Simulation summary

Compound & Case & Method & Remark & Result \\
\hline
0.50 ML O/W(110) in the (2×1) phase (3-fold hollow sites) & tricarbonyl(trimethylenemethane)ruthenium adsorbed on a full inhibitor layer of aniline (bound by aniline → C6H6N* + ½ H2; 3.5 per nm²), less one molecule per cell,, slab cell with a surface area of 1.70 nm² & r2SCAN+rVV10 & not checked against measurements & E$_{ads}$ of the molecule (negative = bound) -0.98 eV \\
clean (100)-oriented TiN surface & reaction LaCp3 → C15H14La* + H* (by C-H scission, on the surface's metal atoms; LaCp3 = tris(cyclopentadienyl)lanthanum) at a full inhibitor layer of aniline (bound by aniline → C6H6N* + ½ H2; 4.5 per nm²), less one molecule per cell,, slab cell with a surface area of 1.78 nm² & rev-vdW-DF2//r2SCAN+rVV10 & not checked against measurements & ΔE‡ relative to the separated reactants 0.27 eV; activation barrier from the adsorbed state 1.13 eV; transition-state energy difference between the inhibited and uninhibited surfaces (inhibited − uninhibited, each at its best site) 0.07 eV \\
bare NiAl(110) & reaction Ru(EtCp)2 → C14H17Ru* + H* (by C-H scission; Ru(EtCp)2 = bis(ethylcyclopentadienyl)ruthenium) at a full inhibitor layer of butanethiol (bound by BuSH → C4H9S* + ½ H2; 6.5 per nm²), less one molecule per cell,, 0.92 nm² cell, gas at 10 Pa & transition-state theory on r2SCAN+rVV10 & not checked against measurements; a higher saddle may lie on the way; a lower path may exist; assumes that the H is carried off; the reference layer relaxed to a lower form; with estimated vibrations & lg(r$_{net}$ / s⁻¹) per site, competing pathways excluded, T = 150 °C -36.2; lg(r$_{net}$ / s⁻¹) per site, competing pathways excluded, T = 250 °C -29.4; lg(r$_{net}$ / s⁻¹) per site, competing pathways excluded, T = 350 °C -24.7 \\
H-covered Ru(0001) (1 ML, fcc sites) & reaction Hf(NMe2)4 → C8H23HfN4* + H* (by C-H scission; Hf(NMe2)4 = tetrakis(dimethylamido)hafnium), slab cell with a surface area of 1.01 nm² & rev-vdW-DF2//r2SCAN+rVV10 & not checked against measurements & reaction energy with the products still adsorbed, referenced to the separated reactants -0.21 eV \\
Si$_{0.5}$Ge$_{0.5}$(100) carrying OH on the Si and H on the Ge of each dimer, alternately on either side of the row & reaction Ge-H* + MoOCl4 → Ge-MoOCl3* + HCl, supercell area 1.22 nm², p$_{gas}$ = 10 Pa & transition-state theory on HSE06-D3(BJ)//r2SCAN+rVV10 & r2SCAN+rVV10 missed its lab check on sticking probabilities; an electron probably moves on adsorption; one random arrangement of the alloy; with estimated vibrations & lg(r$_{net}$ / s⁻¹) per site, competing pathways excluded, T = 150 °C 1.3; lg(r$_{net}$ / s⁻¹) per site, competing pathways excluded, T = 250 °C 3.3; lg(r$_{net}$ / s⁻¹) per site, competing pathways excluded, T = 350 °C 4.0; lg(r$_{net}$ / s⁻¹) per site, competing pathways excluded, T = 450 °C 4.1 \\
bare Ir(111) surface & reaction Ru(EtCp)2 → C14H17Ru* + H* (by C-H scission; Ru(EtCp)2 = bis(ethylcyclopentadienyl)ruthenium), slab cell with a surface area of 1.02 nm² & optB88-vdW//r2SCAN+rVV10 & r2SCAN+rVV10 missed its lab check on barriers; a higher saddle may lie on the way; crowded by its periodic images; the adsorbed molecule has a nearly broken bond & activation barrier from the adsorbed state 1.01 eV \\
amorphous Si$_{3}$N$_{4}$ with surface densities of 4.3 NH$_{2}$ and 4.3 NH per nm² & reaction NH2* + APTES → C9H22NO3Si* + NH3 (APTES = (3-aminopropyl)triethoxysilane), supercell area 1.16 nm², p$_{gas}$ = 10 Pa & transition-state theory on HSE06-D3(BJ)//r2SCAN+rVV10 & r2SCAN+rVV10 missed its lab check on sticking probabilities; a higher saddle may lie on the way; crowded by its periodic images; its edge-sharing tetrahedra may be unusually reactive; one patch of a glass that a learned potential made; the slab has a lower form & log10 of the surface reaction rate constant relative to the adsorbed state, k in s⁻¹, T = 250 °C -3.3 \\
bare Cu(100) surface & reaction MoCl5 → MoCl4* + Cl* at a full inhibitor layer of butanethiol (bound by BuSH → C4H9S* + ½ H2; 5.9 per nm²), supercell area 1.01 nm², p$_{gas}$ = 10 Pa & transition-state theory on rev-vdW-DF2//r2SCAN+rVV10 & not checked against measurements; a product has no bond to the surface, and might desorb; an unconfirmed saddle; each molecule is taken to wait as the bound ion; the adsorbed precursor is ionized, so this holds only at about one per cell; the product can fall back, so it assumes a further step that takes 1 s; with estimated vibrations & lg(r$_{net}$ / s⁻¹) per site, competing pathways excluded, T = 250 °C -12.1; lg(r$_{net}$ / s⁻¹) per site, competing pathways excluded, T = 400 °C -11.1; lg(r$_{net}$ / s⁻¹) per site, competing pathways excluded, T = 550 °C -11.4 \\